DFT results

Within RPA@r²SCAN, Cl1 K1 O4 (I-42m) is found to have an E_f of -0.62 eV atom⁻¹. When Cl1 K1 O4 (Pnma) is measured, the formation enthalpy is -433.46 kJ/mol (298 K). Al5 Ni1 (I4/mcm) was studied in r²SCAN+rVV10, where its E_f equals -0.24 eV atom⁻¹. Mn1 Pt10 W1 (C2/m) was studied in HSE (remark: not the ground state; doubtful), where its E_f equals -0.36 eV atom⁻¹. Within rVV10, Ti6Co4CuAg (I4/mmm) (remark: doubtful: it includes the strain energy of another functional's geometry) is found to have an E_f of -0.24 eV atom⁻¹. Within r²SCAN, Ge1 Nb2 Si1 V2 (P4mm) is found to have an E_f of -0.60 eV atom⁻¹. Within TM, Ba1 Cu2 P4 (Fddd) (remark: doubtful: it includes the strain energy of another functional's geometry) is found to have an E_f of -0.26 eV atom⁻¹. Cd2 Cs2 Li2 Se3 Te1 (C2) was studied in r²SCAN, where its E_f equals -1.20 eV atom⁻¹. Be2 Se4 Te1 Zn3 (R3m) was studied in r²SCAN, where its E_f equals -0.76 eV atom⁻¹. Si2 V3 W1 (Fmm2) was studied in GGA-PBEsol, where its E_f equals -0.42 eV atom⁻¹. Within r²SCAN, Ca2 H8 Pd1 Pt1 (C2/m) is found to have an E_f of -0.48 eV atom⁻¹. AsSe2S3F (P1) was studied in DFT-LDA, where its E_f equals -0.40 eV atom⁻¹. Cd2 Pb4 S1 Se5 (C2/m) was studied in r²SCAN, where its E_f equals -0.66 eV atom⁻¹. Within r²SCAN+D4, Zn6S4SeTe (P3m1) is found to have an E_f of -0.88 eV atom⁻¹. ScAuC2 (Amm2) was studied in SevenNet-l3i5 (machine-learned potential) (remark: doubtful: it relaxed to a cell whose proportions differ from the given one's by over 8%), where its E_f equals 0.17 eV atom⁻¹. Within HSE06+D3(BJ), Al1 Hf2 N4 Y3 (Cm) is found to have an E_f of -1.40 eV atom⁻¹. B1 C1 V2 (Amm2) was studied in GGA-PBEsol, where its E_f equals -0.63 eV atom⁻¹. La4P3Se (I4/mmm) was studied in vdW-DF (remark: doubtful: it includes the strain energy of another functional's geometry), where its E_f equals -1.81 eV atom⁻¹. Al2 Co2 Ga1 Si1 (Imma) was studied in r²SCAN, where its E_f equals -0.32 eV atom⁻¹. Within LAK, δ-AuSn (P6_3/mmc) (remark: doubtful: it includes the strain energy of another functional's geometry) is found to have an E_f of 0.04 eV atom⁻¹. Experimentally, it has a formation enthalpy of -30.5 kJ/mol (hexagonal, 298 K). SnGe2SiO8 (C2/m) was studied in HSE, where its E_f equals -1.90 eV atom⁻¹. PtPdIn (C2/m) was studied in optB88-vdW (remark: doubtful: it includes the strain energy of another functional's geometry), where its E_f equals -0.43 eV atom⁻¹. Within vdW-DF-C09, Al1 Na1 Po2 (I4/mcm) is found to have an E_f of -0.49 eV atom⁻¹. As1 C2 Sn1 Ta4 (P-6m2) was studied in SOGGA, where its E_f equals -0.57 eV atom⁻¹. Sn2 Ta1 V1 (I4mm) was studied in PET-OMAD-S (machine-learned potential), where its E_f equals -0.01 eV atom⁻¹.